First-principles data

Formula, Space group, System, Theory, Remark, ⁹¹Zr anisotropic hyperfine coupling constant b (A∥ = a + 2b) [MHz]
monoclinic ZrO2, P21/c, "Cr on Zr's site, charge +1, spin 1/2, about C1 symmetry, nucleus: Zr with 7 O at 2.06 to 2.31 Å, 3.33 Å from the atom with the most spin", r2SCAN on HSE06 geometries, hardly checked against measurements for such a metal; the isotropic part lacks core polarization; in a test radical the isotropic part was over 25% off the all-electron value, -1.02